Computed values

intermetallic Ca3HfZr2Bi6 [No. 12] by LDA (remark: doubtful: it includes the strain energy of another functional's geometry) => formation energy referenced to the R-3m phases of CaZrBi2 and CaHfBi2 -0.221 meV per atom